Calculated properties

[r2SCAN meta-GGA] LaIrGe (P213), (001) surface, 6.5 Å film: work function = 3.45 eV
[DFT (PBEsol)] MnFeNiGa (#216), (110) surface, thickness t = 6.0 Å (remark: doubtful): avg. NN distance rNN = 2.401 angstrom, distance between the top and bottom atomic planes of the slab = 4.383 angstrom, smallest interatomic separation = 2.356 angstrom
[HISS] A15 V3Al, Ge_{Al} defect, 12.5% Ge substitution: electronic DOS in a window of about ±0.4 eV centered on the Fermi energy = 0.966 states/eV per atom
[HSE06 hybrid DFT] YB4 (#127): electronic DOS in a window of about ±0.4 eV centered on the Fermi energy = 0.091 states/eV per atom
[r2SCAN+D3(BJ)] Ca3Zn2Ge4 (#12): electronic DOS in a window of about ±0.2 eV centered on the Fermi energy = 0.179 states/eV per atom
[SCAN+rVV10] Au4Al3 (#139), (110) surface, thickness t = 12.2 Å (remark: doubtful: it includes the strain energy of another functional's geometry): surface energy γ = 1.00 J/m2
[HISS] Pd5Au2Zn2 (C2/m), (010) surface, 7.9 Å film (remark: doubtful: it includes the strain energy of another functional's geometry): surface energy γ = 1.31 J/m2
[r2SCAN meta-GGA] Mg3Cd2ZnSe6 (P3m1): lattice parameter a = 4.219 angstrom, c = 20.67 angstrom